First-principles data

compound	space group	functional	ρ_calc [g/cm3]	energy above the convex hull of competing phases [meV atom⁻¹]	crystal binding energy relative to isolated atoms [eV atom⁻¹]
monoclinic Cs2ZnSiTe4	C2, monoclinic	r2SCAN+rVV10	4.65	-7	3.04